First-principles data

## CuAu-ordered InGaP2 (P-4m2), -1% biaxial strain in the (001) plane
DFT (PBE) results
atomic volume: 23.3 A^3/atom

## monoclinic SrLa₂SnO₆ (P2₁/c), under 6 GPa
HSE06@PBE results
calculated direct gap E_g,dir: 3.656 eV

## trigonal GaVC₂ (P3m1), under uniaxial strain of +4.5% in the [0001] direction, other dimensions fixed
RPBE results
remark: doubtful
DOS within ~0.2 eV of E_F: 0.264 states/eV per atom

## orthorhombic PbSiGe₆ (Amm2), -0.8% [010] uniaxial strain
DFT (PBE) results
remark: doubtful: the k-mesh, or the interpolation on it, may be too coarse
DOS within ~0.2 eV of E_F: 0.079 states/eV per atom

## tetragonal Re₂Pb (I4/mmm)
PET-OMAD-S (machine-learned potential) results
remark: without LO-TO splitting
highest-frequency Γ mode without LO–TO splitting: 203 cm^-1

## trigonal W₃MoSSe₇ (P3m1)
PBE+D3(BJ) results
ΔH_f: -0.64 eV/atom

## cubic TaCo₂ (Fd-3m)
DFT (PBEsol) results
DOS within ~0.2 eV of E_F: 1.355 states/eV per atom
spin polarisation near the Fermi level: -19.10 %
maximum local spin moment: 0.344 μB

## rhombohedral boron subphosphide (R-3m)
AM05 results
atomic volume: 8.7 A^3/atom